Computed values

compound  symmetry  case  theory  remark  result
LaNi2Si  R-3m  r2SCAN structure  HSE06 + Boltzmann transport with a constant mean free path  the same calculation in r2SCAN missed its lab check; so anisotropic that a polycrystal's value can lie far from the mean  ordinary weak-field Hall coefficient at 295 K (negative if electron-like) (field along a) 1.84 ×10⁻¹⁰ m³/C; ordinary weak-field Hall coefficient at 295 K (negative if electron-like) (field along c) 3.35 ×10⁻¹⁰ m³/C; ordinary weak-field Hall coefficient at 295 K (negative if electron-like) (averaged over directions) 2.34 ×10⁻¹⁰ m³/C
BaMo3Se3  P6_3/m  crystal structure from r2SCAN  PBEsol + Boltzmann transport with a constant relaxation time  the same calculation in r2SCAN missed its lab check on Hall coefficients for a constant mean free path; the mean Hall coefficient's sign depends on the scattering that is assumed; may not be converged; so anisotropic that a polycrystal's value can lie far from the mean  ordinary weak-field Hall coefficient at 295 K (negative if electron-like) (field along a) -3.54 ×10⁻¹⁰ m³/C; ordinary weak-field Hall coefficient at 295 K (negative if electron-like) (field along c) 16.8 ×10⁻¹⁰ m³/C; ordinary weak-field Hall coefficient at 295 K (negative if electron-like) (averaged over directions) 3.25 ×10⁻¹⁰ m³/C
AuAl  P2_1/m  DFT-r2SCAN optimised structure, b_0 < a_0 < c_0  LAK + Boltzmann transport with a constant mean free path  the same calculation in r2SCAN missed its lab check; a component's sign depends on the scattering that is assumed; so anisotropic that a polycrystal's value can lie far from the mean  ordinary weak-field Hall coefficient at 295 K (negative if electron-like) (averaged over directions) 0.641 ×10⁻¹⁰ m³/C
Ti2SnC MAX phase  -  crystal structure from r2SCAN  PBEsol + Boltzmann transport with a constant mean free path  the same calculation in r2SCAN missed its lab check; so anisotropic that a polycrystal's value can lie far from the mean  ordinary weak-field Hall coefficient at 295 K (negative if electron-like) (field along a) -1.90 ×10⁻¹⁰ m³/C; ordinary weak-field Hall coefficient at 295 K (negative if electron-like) (field along c) -1.19 ×10⁻¹⁰ m³/C; ordinary weak-field Hall coefficient at 295 K (negative if electron-like) (averaged over directions) -1.66 ×10⁻¹⁰ m³/C
ordered Mg0.5Hg0.5  Pm-3m  crystal structure from r2SCAN  r²SCAN + Boltzmann transport with a constant relaxation time  this method missed its lab check on Hall coefficients for a constant mean free path; the mean Hall coefficient's sign depends on the scattering that is assumed  ordinary weak-field Hall coefficient at 295 K (negative if electron-like) 0.018 ×10⁻¹⁰ m³/C
Heusler ScNi2Sn  Fm-3m  crystal structure from r2SCAN  r²SCAN + Boltzmann transport with a constant relaxation time  this method missed its lab check on Hall coefficients for a constant mean free path  ordinary weak-field Hall coefficient at 295 K (negative if electron-like) 3.42 ×10⁻¹⁰ m³/C
TiCuGe  Pnma  DFT-r2SCAN optimised structure, b_0 < a_0 < c_0  PBEsol + Boltzmann transport with a constant mean free path  the same calculation in r2SCAN missed its lab check  ordinary weak-field Hall coefficient at 295 K (negative if electron-like) (field along a) 1.20 ×10⁻¹⁰ m³/C; ordinary weak-field Hall coefficient at 295 K (negative if electron-like) (field along b) 4.82 ×10⁻¹⁰ m³/C; ordinary weak-field Hall coefficient at 295 K (negative if electron-like) (field along c) 1.19 ×10⁻¹⁰ m³/C; ordinary weak-field Hall coefficient at 295 K (negative if electron-like) (averaged over directions) 2.40 ×10⁻¹⁰ m³/C
Li2PdGa  F-43m  crystal structure from r2SCAN  r²SCAN+SOC + Boltzmann transport with a constant mean free path  the same calculation in r2SCAN missed its lab check; the mean Hall coefficient's sign depends on the scattering that is assumed  ordinary weak-field Hall coefficient at 295 K (negative if electron-like) -0.072 ×10⁻¹⁰ m³/C
ScRhSi  Pnma  DFT-r2SCAN optimised structure, b_0 < a_0 < c_0  HSE06 + Boltzmann transport with a constant relaxation time  the same calculation in r2SCAN missed its lab check on Hall coefficients for a constant mean free path; the mean Hall coefficient's sign depends on the scattering that is assumed  ordinary weak-field Hall coefficient at 295 K (negative if electron-like) (field along a) 3.35 ×10⁻¹⁰ m³/C; ordinary weak-field Hall coefficient at 295 K (negative if electron-like) (field along b) 2.45 ×10⁻¹⁰ m³/C; ordinary weak-field Hall coefficient at 295 K (negative if electron-like) (field along c) -2.81 ×10⁻¹⁰ m³/C; ordinary weak-field Hall coefficient at 295 K (negative if electron-like) (averaged over directions) 0.998 ×10⁻¹⁰ m³/C
Cu5Sn2S7  C2  relaxed using the r2SCAN functional, b the shortest axis and a the longest  PBEsol + Boltzmann transport with a constant mean free path  the same calculation in r2SCAN missed its lab check  ordinary weak-field Hall coefficient at 295 K (negative if electron-like) (averaged over directions) 11.1 ×10⁻¹⁰ m³/C
CoIn3  P42/mnm  r2SCAN structure  PBEsol + Boltzmann transport with a constant mean free path  the same calculation in r2SCAN missed its lab check; the mean Hall coefficient's sign depends on the scattering that is assumed  ordinary weak-field Hall coefficient at 295 K (negative if electron-like) (field along a) 7.03 ×10⁻¹⁰ m³/C; ordinary weak-field Hall coefficient at 295 K (negative if electron-like) (field along c) -14.7 ×10⁻¹⁰ m³/C; ordinary weak-field Hall coefficient at 295 K (negative if electron-like) (averaged over directions) -0.215 ×10⁻¹⁰ m³/C
YCuPb  P6_3mc  crystal structure from r2SCAN  PBEsol + Boltzmann transport with a constant relaxation time  the same calculation in r2SCAN missed its lab check on Hall coefficients for a constant mean free path; the mean Hall coefficient's sign depends on the scattering that is assumed; so anisotropic that a polycrystal's value can lie far from the mean  ordinary weak-field Hall coefficient at 295 K (negative if electron-like) (field along a) 23.7 ×10⁻¹⁰ m³/C; ordinary weak-field Hall coefficient at 295 K (negative if electron-like) (field along c) 48.6 ×10⁻¹⁰ m³/C; ordinary weak-field Hall coefficient at 295 K (negative if electron-like) (averaged over directions) 32.0 ×10⁻¹⁰ m³/C
rock-salt LuTe  -  crystal structure from r2SCAN  HSE06 + Boltzmann transport with a constant relaxation time  the same calculation in r2SCAN missed its lab check on Hall coefficients for a constant mean free path; without dispersion, so weakly bound layers or chains may lie too far apart; the lattice has imaginary phonons at 295 K in one or more functionals  ordinary weak-field Hall coefficient at 295 K (negative if electron-like) -2.35 ×10⁻¹⁰ m³/C
ZrNi4Zn  F-43m  crystal structure from r2SCAN  PBEsol + Boltzmann transport with a constant mean free path  the same calculation in r2SCAN missed its lab check  ordinary weak-field Hall coefficient at 295 K (negative if electron-like) 3.13 ×10⁻¹⁰ m³/C
α-LuAlB4  -  crystal structure from r2SCAN, cell edges c, a, b in order of increasing length  r²SCAN+SOC + Boltzmann transport with a constant mean free path  the same calculation in r2SCAN missed its lab check; the mean Hall coefficient's sign depends on the scattering that is assumed; so anisotropic that a polycrystal's value can lie far from the mean  ordinary weak-field Hall coefficient at 295 K (negative if electron-like) (field along a) 5.11 ×10⁻¹⁰ m³/C; ordinary weak-field Hall coefficient at 295 K (negative if electron-like) (field along b) -1.67 ×10⁻¹⁰ m³/C; ordinary weak-field Hall coefficient at 295 K (negative if electron-like) (field along c) -4.31 ×10⁻¹⁰ m³/C; ordinary weak-field Hall coefficient at 295 K (negative if electron-like) (averaged over directions) -0.291 ×10⁻¹⁰ m³/C
LuOs3B2  P6/mmm  crystal structure from r2SCAN  PBEsol + Boltzmann transport with a constant relaxation time  the same calculation in r2SCAN missed its lab check on Hall coefficients for a constant mean free path; the mean Hall coefficient's sign depends on the scattering that is assumed  ordinary weak-field Hall coefficient at 295 K (negative if electron-like) (field along a) 1.93 ×10⁻¹⁰ m³/C; ordinary weak-field Hall coefficient at 295 K (negative if electron-like) (field along c) 3.22 ×10⁻¹⁰ m³/C; ordinary weak-field Hall coefficient at 295 K (negative if electron-like) (averaged over directions) 2.36 ×10⁻¹⁰ m³/C
BaIr2P2  I4/mmm  r2SCAN structure  HSE06 + Boltzmann transport with a constant relaxation time  the same calculation in r2SCAN missed its lab check on Hall coefficients for a constant mean free path; a component's sign depends on the scattering that is assumed  ordinary weak-field Hall coefficient at 295 K (negative if electron-like) (field along a) 0.852 ×10⁻¹⁰ m³/C; ordinary weak-field Hall coefficient at 295 K (negative if electron-like) (field along c) -1.67 ×10⁻¹⁰ m³/C; ordinary weak-field Hall coefficient at 295 K (negative if electron-like) (averaged over directions) 0.013 ×10⁻¹⁰ m³/C
ScIr3Si7  R-3c  crystal structure from r2SCAN  PBEsol + Boltzmann transport with a constant mean free path  the same calculation in r2SCAN missed its lab check; its Fermi surface is small, so slight doping could change this greatly; the mean Hall coefficient's sign depends on the scattering that is assumed  ordinary weak-field Hall coefficient at 295 K (negative if electron-like) (field along a) -45.2 ×10⁻¹⁰ m³/C; ordinary weak-field Hall coefficient at 295 K (negative if electron-like) (field along c) -150 ×10⁻¹⁰ m³/C; ordinary weak-field Hall coefficient at 295 K (negative if electron-like) (averaged over directions) -80.0 ×10⁻¹⁰ m³/C
RhSi  P2_1/c  r²SCAN geometry, a < b < c setting  r²SCAN + Boltzmann transport with a constant relaxation time  this method missed its lab check on Hall coefficients for a constant mean free path  ordinary weak-field Hall coefficient at 295 K (negative if electron-like) (averaged over directions) 18.2 ×10⁻¹⁰ m³/C
Li2AuSn2  I4_1/amd  crystal structure from r2SCAN  PBEsol + Boltzmann transport with a constant relaxation time  the same calculation in r2SCAN missed its lab check on Hall coefficients for a constant mean free path  ordinary weak-field Hall coefficient at 295 K (negative if electron-like) (field along a) 4.11 ×10⁻¹⁰ m³/C; ordinary weak-field Hall coefficient at 295 K (negative if electron-like) (field along c) 1.46 ×10⁻¹⁰ m³/C; ordinary weak-field Hall coefficient at 295 K (negative if electron-like) (averaged over directions) 3.23 ×10⁻¹⁰ m³/C
CaNi2Si2  I4/mmm  r2SCAN structure  HSE06 + Boltzmann transport with a constant relaxation time  the same calculation in r2SCAN missed its lab check on Hall coefficients for a constant mean free path  ordinary weak-field Hall coefficient at 295 K (negative if electron-like) (field along a) 0.878 ×10⁻¹⁰ m³/C; ordinary weak-field Hall coefficient at 295 K (negative if electron-like) (field along c) 0.539 ×10⁻¹⁰ m³/C; ordinary weak-field Hall coefficient at 295 K (negative if electron-like) (averaged over directions) 0.765 ×10⁻¹⁰ m³/C
MgRh6P4  P-6m2  crystal structure from r2SCAN  LAK + Boltzmann transport with a constant mean free path  the same calculation in r2SCAN missed its lab check; the mean Hall coefficient's sign depends on the scattering that is assumed  ordinary weak-field Hall coefficient at 295 K (negative if electron-like) (field along a) -3.37 ×10⁻¹⁰ m³/C; ordinary weak-field Hall coefficient at 295 K (negative if electron-like) (field along c) 6.72 ×10⁻¹⁰ m³/C; ordinary weak-field Hall coefficient at 295 K (negative if electron-like) (averaged over directions) -0.008 ×10⁻¹⁰ m³/C
Pd5InAs  P4/mmm  r2SCAN structure  LAK + Boltzmann transport with a constant relaxation time  the same calculation in r2SCAN missed its lab check on Hall coefficients for a constant mean free path; a component's sign depends on the scattering that is assumed  ordinary weak-field Hall coefficient at 295 K (negative if electron-like) (field along a) 2.49 ×10⁻¹⁰ m³/C; ordinary weak-field Hall coefficient at 295 K (negative if electron-like) (field along c) 4.11 ×10⁻¹⁰ m³/C; ordinary weak-field Hall coefficient at 295 K (negative if electron-like) (averaged over directions) 3.03 ×10⁻¹⁰ m³/C
Ni5Ga3  Cmmm  crystal structure from r2SCAN, cell edges c, a, b in order of increasing length  HSE06 + Boltzmann transport with a constant mean free path  the same calculation in r2SCAN missed its lab check; a component's sign depends on the scattering that is assumed  ordinary weak-field Hall coefficient at 295 K (negative if electron-like) (field along a) -1.56 ×10⁻¹⁰ m³/C; ordinary weak-field Hall coefficient at 295 K (negative if electron-like) (field along b) -3.54 ×10⁻¹⁰ m³/C; ordinary weak-field Hall coefficient at 295 K (negative if electron-like) (field along c) -1.78 ×10⁻¹⁰ m³/C; ordinary weak-field Hall coefficient at 295 K (negative if electron-like) (averaged over directions) -2.30 ×10⁻¹⁰ m³/C